Task: estimate the r2SCAN result for a neutral H interstitial in ZrVSi2O7 (C2) (33-atom cell, from the pure elements).
Answer: energy of formation 1.42 eV